First-principles data

r2SCAN+rVV10 run on ThP2S6 (P42/m) finished: proportion of κ_lat due to interband phonon tunnelling at 300 K (r2SCAN with vdW interactions) = 5 %, mean fractional phonon linewidth ⟨Γ/ω⟩ at T = 300 K from vdW-corrected r²SCAN = 1.9 %, κ-weighted median phonon MFP (r2SCAN, BTE, 300 K) = 50.5 nm, isotope-pure κph at T = 300 K, averaged over directions (BTE, r2SCAN) = 1.87 W/m·K, relative weight of four-phonon processes in the scattering of heat-conducting phonons at 300 K (r2SCAN Boltzmann transport) = 20 %, max. principal κL (300 K, BTE, r2SCAN) = 2.15 W/m·K